AM05 run on HfCo2 (Fd-3m), -1.5% biaxial strain in the (001) plane finished: density of electronic states g(E) within roughly 0.2 eV on either side of the Fermi level = 1.326 states/eV per atom, spin polarisation in the vicinity of the Fermi level = 0.28 %, largest atomic spin magnetic moment = 0.219 μB
PBE run on Be2TaVGa2 (P-6m2) finished: density of electronic states g(E) within roughly 0.2 eV on either side of the Fermi level = 0.606 states/eV per atom
PBEsol run on La2TaNbO8 (C2) finished: enthalpy of formation = -3.30 eV atom⁻¹
r2SCAN run on ordered NiGe0.125Si0.875 (Pm, No. 6), uniaxial strain ε = +4.5% along [100] finished: computed band gap E_g = 0.00 eV